First-principles data

r2SCAN predicts that hydrogen interstitial near the interface of nitrided SiO2 on polar 4H-SiC surfaces (1.2 Å into the amorphous SiO2 from interface 2, the C face, (000-1), of 4H-SiC against nitrided SiO2, bonded to 1 N at charge +1, bonded to 1 O at charge -1) (remark: one site in one model; the H stays a proton, with its electrons on the stack's own atoms; its depth differs with its charge; the same calculation in HSE06 missed its lab check) has an ε(+1/-1) − E_VBM, 4H-SiC of 1.63 eV.
r2SCAN gives an O vacancy near the Al2O3/4H-SiC(0001) interface (4.3 Å into the amorphous Al2O3 from interface 2, the C face, (000-1), of 4H-SiC against Al2O3, at a site bonded to 3 Al) (remark: one site in one model; not converged with the cell's size; a lower structure may be missing; the same calculation in HSE06 missed its lab check) an ε(+2/0) − E_VBM, 4H-SiC of 1.08 eV.